Calculated properties

* Ru(CH2C(CH)CH2)(CO)3 adsorbed on the Ru(10-15) surface: rev-vdW-DF2 (remark: some starts fell apart, so it may be short-lived) shortest bond from adsorbate Ru to surface Ru 2.75 Å, shortest bond from adsorbate C to surface Ru 1.98 Å, shortest bond from adsorbate O to surface Ru 2.31 Å, longest Ru-C bond length within the adsorbate 2.12 Å, longest C-C bond length within the adsorbate 1.47 Å, longest C-O bond length within the adsorbate 1.23 Å